Simulation summary

According to r2SCAN+rVV10, the reaction C4H7O2* + H2O → nPrCOOH + OH* at a full inhibitor layer of butanoic acid (bound by nPrCOOH → C4H7O2* + ½ H2; 6.1 per nm²) on bare Cu(111) (1.48 nm² cell) (remark: this method missed its lab check on layers' densities and losses; a higher saddle may lie on the way; a lower path may exist) has a transition-state energy (relative to the separated reactants) of 0.46 eV.

At the optB88-vdW//r2SCAN+rVV10 level, the reaction Ru(acac)3 → C15H20O6Ru* + H* (by C-H scission; Ru(acac)3 = tris(acetylacetonato)ruthenium) at a full inhibitor layer of butanethiol (bound by BuSH → C4H9S* + ½ H2; 5.7 per nm²) on clean Ru(0001) (supercell area of 1.57 nm²) (remark: not checked against measurements; a surface atom is drawn up, over an unknown barrier; from a constrained structure, not a true saddle) shows a transition-state energy (relative to the separated reactants) of 2.99 eV, an activation barrier (from the adsorbed state) of 4.02 eV and a shift of the transition-state energy by the inhibitor (inhibited less uninhibited surface, each at its best site) of 5.71 eV.

At the rev-vdW-DF2//r2SCAN+rVV10 level, the reaction Mo(CO)6 → Mo(CO)5* + CO* at a full inhibitor layer of pyridine (bound by pyridine → C5H4N* + ½ H2; 4.5 per nm²), less one molecule per cell, on bare (100) face of TiN (supercell area of 1.78 nm²) (remark: not checked against measurements) shows a transition-state energy (relative to the separated reactants) of 0.91 eV, a shift of the transition-state energy by the inhibitor (inhibited less uninhibited surface, each at its best site) of 1.49 eV and a reaction energy (from the separated reactants to the adsorbed products) of 0.02 eV.

According to HSE06-D3(BJ)//r2SCAN+rVV10, the reaction O-[C3H9Si]* + Hf(NMe2)4 → O-Hf(NMe2)3* + [C3H9Si]NMe2 (Hf(NMe2)4 = tetrakis(dimethylamido)hafnium) at a full inhibitor layer of (dimethylamino)trimethylsilane (bound by SiMe3(NMe2) → SiC3H9* + C2H6N*; 0.8 per nm²) on HfO₂ (amorphous, bare surface) (supercell area of 1.19 nm²) (remark: not checked against measurements; one patch of a glass that a learned potential made) has a transition-state energy (relative to the separated reactants) of -0.79 eV, an activation barrier (from the adsorbed state) of 1.32 eV, a reaction energy (from the separated reactants to the adsorbed products) of -2.30 eV and a reaction energy (from the separated reactants to the separated products) of -1.24 eV.

According to r2SCAN+rVV10, the reaction O-H* + RuCpEt(CO)2 → O-Ru(C5H5)(CO)2* + C2H6 (RuCpEt(CO)2 = dicarbonyl(cyclopentadienyl)(ethyl)ruthenium) at a full inhibitor layer of bis(dimethylamino)dimethylsilane (bound by SiMe2(NMe2)2 + H* → SiC4H12N* + C2H7N; 2.1 per nm²), less one molecule per cell, on amorphous SiO₂ surface with an OH density of 4.1 nm⁻² (supercell area of 1.45 nm²) (remark: not checked against measurements; one patch of a glass that a learned potential made; the reference layer relaxed to a lower form; the slab has a lower form) has a transition-state energy (relative to the separated reactants) of 1.17 eV, an activation barrier (from the adsorbed state) of 1.94 eV, a shift of the transition-state energy by the inhibitor (inhibited less uninhibited surface, each at its best site) of 1.05 eV, a reaction energy (from the separated reactants to the adsorbed products) of -0.58 eV and a reaction energy (from the separated reactants to the separated products) of -0.32 eV.

At the rev-vdW-DF2//r2SCAN+rVV10 level, the reaction MoO2Cl2 → MoO2Cl2* (between the inhibitors) at a full inhibitor layer of butanethiol (bound by BuSH → C4H9S* + ½ H2; 6.1 per nm²), less one molecule per cell, on bare W(110) (1.48 nm² cell) (remark: not checked against measurements; the inhibitors move aside, over an unknown barrier; the reference layer relaxed to a lower form; the top may be a constrained point on the way into the layer) shows a transition-state energy (relative to the separated reactants) of -0.52 eV.